Simulation summary

Mo3Nb [No. 123] / SevenNet-0 (machine-learned potential) / lowest optical phonon frequency at Γ (imaginary shown as negative): 89.13 cm⁻¹
GaDyO3 [No. 161] / HSE06 / magnetization M: 1.00 μ_B/atom
B2NAs [No. 115], under uniaxial strain of -1.5% in the [001] direction, other dimensions fixed / HSEsol / theoretical smallest direct gap: 0.610 eV
GaInSc3N5 [No. 107] / SevenNet-0 (machine-learned potential) / average volume per atom: 11.5 Å^3/atom
InSc3N4 [No. 11], uniaxial strain ε = -0.75% along [100] / PBE / theoretical smallest direct gap: 0.935 eV
TaHfCN [No. 156] / r2SCAN / formation energy from the elements: -0.85 eV/atom
antifluorite Mg2Ge / WC / average volume per atom: 21.6 Å^3/atom
NaCl-type InTe, biaxially strained by -0.5% in the (001) plane / PBE / lowest optical phonon frequency at Γ (imaginary shown as negative): 70.73 cm⁻¹
PtRhMo6 [No. 123] / PET-MAD-S 1.6 (machine-learned potential) / elastic tensor component C44: 105.5 GPa / Poisson's ratio from the Hill-averaged bulk and shear moduli: 0.382 / longitudinal wave velocity of the polycrystalline aggregate: 5.078 km s⁻¹ / isotropic aggregate VS: 2.220 km s⁻¹ / Debye temperature from elastic constants: 300.9 K
Co2CaAs2 [No. 139] / r2SCAN / magnetization M: 0.33 μ_B/atom
InScO3 [P3m1], on the lattice of LuScO3 / HSE06 / theoretical smallest direct gap: 3.591 eV
Pb2GeSiO8 [Pm] / MACE-MPA-0 (machine-learned potential) / formation energy from the elements: -1.50 eV/atom
Ga2In3As2Sb3 [No. 8], uniaxial strain ε = -1.5% along [100] / PBEsol / maximum first-shell As–neighbour separation r_max: 2.635 Å / average strain perpendicular to the loading direction: 0.366 %
Sc2GaN3 [I4/mmm], -3.6% uniaxial strain along [001] / HSE06 / theoretical band-gap energy: 1.43 eV
ReWS3Se, atomically thin sheet, uniaxial strain of -3% in the sheet plane, transverse to the shortest primitive vector / rev-vdW-DF2 (remark: doubtful) / workfunction: 4.31 eV
Ni2Co2GeSi3 [No. 6] / GFN1-xTB (tight binding) / bulk modulus K: 125 GPa